Calculated properties

Ba$_{2}$AgO$_{3}$ (Immm, No. 71); DFT-PBEsol; bulk modulus 88 GPa